Computed values

r2SCAN gives Ni<sub>4</sub>CdP<sub>3</sub> (No. 44) a Ni-3d N(E<sub>F</sub>) per eV per Ni atom of 0.45, a Cd-4d N(E<sub>F</sub>) per eV per Cd atom of 0.017 and a P-3p N(E<sub>F</sub>) per eV per P atom of 0.34.
r2SCAN predicts that Sr2RhIr3Sb4 (P-4m2) has a Sr-4d N(E<sub>F</sub>) per eV per Sr atom of 0.32, a Rh-4d N(E<sub>F</sub>) per eV per Rh atom of 0.63, an Ir-5d N(E<sub>F</sub>) per eV per Ir atom of 0.45, a Sb-5s N(E<sub>F</sub>) per eV per Sb atom of 0.020 and a Sb-5p N(E<sub>F</sub>) per eV per Sb atom of 0.30.
r²SCAN+rVV10 gives GdAs (Fm-3m) a Gd-5d N(E<sub>F</sub>) per eV per Gd atom of 0.074, a Gd-4f N(E<sub>F</sub>) per eV per Gd atom of 0.012, an As-4s N(E<sub>F</sub>) per eV per As atom of 0.00 and an As-4p N(E<sub>F</sub>) per eV per As atom of 0.074.
r2SCAN predicts that Ca<sub>2</sub>Ga<sub>5</sub>Al<sub>3</sub> (No. 115) has a Ca-3d N(E<sub>F</sub>) per eV per Ca atom of 0.12, a Ga-4s N(E<sub>F</sub>) per eV per Ga atom of 0.046, a Ga-4p N(E<sub>F</sub>) per eV per Ga atom of 0.14 and an Al-3p N(E<sub>F</sub>) per eV per Al atom of 0.15.
r²SCAN+rVV10 gives Sr<sub>2</sub>MgAg<sub>3</sub>Bi<sub>4</sub> (No. 115) a Sr-4d N(E<sub>F</sub>) per eV per Sr atom of 0.11, an Ag-4d N(E<sub>F</sub>) per eV per Ag atom of 0.025, a Bi-6s N(E<sub>F</sub>) per eV per Bi atom of 0.024 and a Bi-6p N(E<sub>F</sub>) per eV per Bi atom of 0.19.
r²SCAN+U+rVV10 predicts that Cs<sub>3</sub>Cu<sub>2</sub>MnBr<sub>8</sub> (No. 164) has a Cu-3d N(E<sub>F</sub>) per eV per Cu atom of 1.42, a Mn-3d N(E<sub>F</sub>) per eV per Mn atom of 0.18 and a Br-4p N(E<sub>F</sub>) per eV per Br atom of 0.30.
r2SCAN predicts that MgRh3Si7 (R-3c) has a Rh-4d N(E<sub>F</sub>) per eV per Rh atom of 0.15 and a Si-3p N(E<sub>F</sub>) per eV per Si atom of 0.20.
r2SCAN gives SrIn6Sn4 (P-6m2) a Sr-4d N(E<sub>F</sub>) per eV per Sr atom of 0.35, an In-5s N(E<sub>F</sub>) per eV per In atom of 0.13, an In-5p N(E<sub>F</sub>) per eV per In atom of 0.31, a Sn-5s N(E<sub>F</sub>) per eV per Sn atom of 0.082 and a Sn-5p N(E<sub>F</sub>) per eV per Sn atom of 0.48.
r2SCAN gives HfVPd6 (No. 123) a Hf-5d N(E<sub>F</sub>) per eV per Hf atom of 0.22, a V-3d N(E<sub>F</sub>) per eV per V atom of 0.98 and a Pd-4d N(E<sub>F</sub>) per eV per Pd atom of 0.091.
r2SCAN predicts that Pd<sub>5</sub>PtGa<sub>2</sub> (No. 55) has a Pd-4d N(E<sub>F</sub>) per eV per Pd atom of 0.87, a Pt-5d N(E<sub>F</sub>) per eV per Pt atom of 1.04, a Ga-4s N(E<sub>F</sub>) per eV per Ga atom of 0.22 and a Ga-4p N(E<sub>F</sub>) per eV per Ga atom of 0.15.
r2SCAN predicts that TaCo<sub>4</sub>Ir (No. 216) has a Ta-5d N(E<sub>F</sub>) per eV per Ta atom of 0.54, a Co-3d N(E<sub>F</sub>) per eV per Co atom of 0.98 and an Ir-5d N(E<sub>F</sub>) per eV per Ir atom of 0.38.
r2SCAN predicts that SrIrPdSn2 (P4/nmm) has a Sr-4d N(E<sub>F</sub>) per eV per Sr atom of 0.46, an Ir-5d N(E<sub>F</sub>) per eV per Ir atom of 0.55, a Pd-4d N(E<sub>F</sub>) per eV per Pd atom of 0.25, a Sn-5s N(E<sub>F</sub>) per eV per Sn atom of 0.061 and a Sn-5p N(E<sub>F</sub>) per eV per Sn atom of 0.48.
r2SCAN predicts that Y2RhCuAl4 (Amm2) has an Y-4d N(E<sub>F</sub>) per eV per Y atom of 0.64, a Rh-4d N(E<sub>F</sub>) per eV per Rh atom of 0.26, a Cu-3d N(E<sub>F</sub>) per eV per Cu atom of 0.066 and an Al-3p N(E<sub>F</sub>) per eV per Al atom of 0.30.
r2SCAN gives B32 LiGa a Ga-4s N(E<sub>F</sub>) per eV per Ga atom of 0.052 and a Ga-4p N(E<sub>F</sub>) per eV per Ga atom of 0.067.
r2SCAN predicts that MgPuS<sub>2</sub> (No. 164) has a Pu-6d N(E<sub>F</sub>) per eV per Pu atom of 0.017, a Pu-5f N(E<sub>F</sub>) per eV per Pu atom of 0.36 and a S-3p N(E<sub>F</sub>) per eV per S atom of 0.009.
r2SCAN gives La2WCrC3 (Cm) a La-5d N(E<sub>F</sub>) per eV per La atom of 0.45, a La-4f N(E<sub>F</sub>) per eV per La atom of 0.090, a W-5d N(E<sub>F</sub>) per eV per W atom of 0.70, a Cr-3d N(E<sub>F</sub>) per eV per Cr atom of 0.78 and a C-2p N(E<sub>F</sub>) per eV per C atom of 0.13.